Simulation summary

At the rev-vdW-DF2//r2SCAN+rVV10 level, the reaction O-H* + O-La(iPrCp)2* → (O)2La(iPrCp)* + iPrCpH (later ligand exchange; following O-H* + La(iPrCp)3 → O-La(iPrCp)2* + iPrCpH; the grafted La is bonded to one O and two OH of the surface) on hydroxylated hexagonal La₂O₃(0001) at a coverage of 10.0 OH per nm² (1.20 nm² surface cell) (remark: r2SCAN+rVV10 missed its lab check on barriers) shows an activation barrier of 0.77 eV, a reverse barrier (from the adsorbed products) of 0.08 eV and an overall barrier (largest rise from any state to a later one, desorption included) of 1.56 eV.

According to r2SCAN+rVV10, the reaction O-H* + AlMe3 → O-AlMe2* + CH4 (first ligand exchange) on α-cristobalite SiO₂(101) with 2.4 OTMS and 2.4 OH per nm² (1.63 nm² supercell) (remark: this method missed its lab check on barriers) has an activation barrier (from the adsorbed state) of 0.49 eV, a transition-state energy (relative to the separated reactants) of -0.50 eV and a reverse barrier (from the adsorbed products) of 1.52 eV.

At the rev-vdW-DF2//r2SCAN+rVV10 level, the etch step (*N)2SiF2 + HF(g) → (*N)SiF3 + *NH (HF breaking the Si-N back bond; once the site has reacted with 1 HF) on β-Si₃N₄(101̄0) with a mixed termination of 4.5 NH₂ nm⁻² and 4.5 NH nm⁻² (1.32 nm² surface cell) (remark: r2SCAN+rVV10 missed its lab check on barriers) shows an activation barrier (from the adsorbed state) of 1.77 eV, a transition-state energy (relative to the separated reactants) of 0.88 eV and a reverse barrier of 1.80 eV.

At the r2SCAN+rVV10 level, the reaction O-H* + SiH4 → O-SiH3* + H2 (first ligand exchange) on hydroxylated monoclinic-phase HfO₂(1̄11) at 2.3 terminal plus 2.3 bridging OH per nm² (1.31 nm² supercell) (remark: this method missed its lab check on barriers; the saddle may be that of another motion) shows an activation barrier (from the adsorbed state) of 0.50 eV, a transition-state energy (relative to the separated reactants) of 0.01 eV, a reverse barrier (from the adsorbed products) of 1.19 eV and an overall barrier (largest rise from any state to a later one, desorption included) of 0.50 eV.

At the rev-vdW-DF2 on r2SCAN+rVV10 geometries level, the reaction Ge-S + HCl → Ge-Cl + H-S of one molecule with one Ge-S bond in amorphous GeS2 (at one 2.35 Å bond picked for a low transition state, with the attacked Ge bonded to 2 S, and the leaving S to 2 Ge at an angle of 83° to the bond) (remark: barely checked against measurements; a learned potential made the glass; probably about 0.2 eV too low, to judge by coupled cluster on molecules; next to no barrier is left with zero-point energy; the attacked bond doesn't fully break) shows an activation barrier (from the molecule's lowest state beside the bond) of 0.04 eV.

According to HSE06-D3(BJ)//r2SCAN+rVV10 with a ωB97M-V cluster correction, the reaction Si-H* + Al2Me6 → Si-Al2Me5* + CH4 (ligand exchange on a hydrogen-ended surface) on Si(100)-(2×1), with one H on each dimer atom (1.18 nm² cell) (remark: not checked against measurements) has an activation barrier (from the adsorbed state) of 1.88 eV, a transition-state energy (relative to the separated reactants) of 1.28 eV, a reverse barrier (from the adsorbed products) of 2.34 eV and an overall barrier (largest rise from any state to a later one, desorption included) of 1.88 eV.

According to rev-vdW-DF2//r2SCAN+rVV10, the reaction O-In(acac)2* + H2O → O-In(OH)(acac)* + Hacac (co-reactant's ligand exchange; following O-H* + In(acac)3 → O-In(acac)2* + Hacac; the grafted In is bonded to one O and one OH of the surface) on hydroxylated wurtzite ZnO(0001), with 5.6 bridging OH per nm² (1.08 nm² cell) (remark: r2SCAN+rVV10 missed its lab check on barriers; a lower path may exist; the polar slab has an unscreened field) has an activation barrier (largest rise from a minimum to a saddle) of 0.90 eV, a transition-state energy (relative to the separated reactants) of -0.14 eV, a reverse barrier (from an intermediate) of 0.89 eV and an overall barrier (largest rise from any state to a later one, desorption included) of 1.64 eV.

At the RPBE//r2SCAN+rVV10 level, the etch step F2(g) → F (on 1 O) + F (on 1 W) (F2 breaking its F-F bond) on WO₃(001) (monoclinic phase, bare surface) (1.08 nm² surface cell) (remark: not checked against measurements; a lower path may exist) shows an activation barrier (from the adsorbed state) of 0.25 eV, a transition-state energy (relative to the separated reactants) of 0.44 eV, a reverse barrier of 0.90 eV and an overall barrier (largest rise from any state to a later one) of 0.44 eV.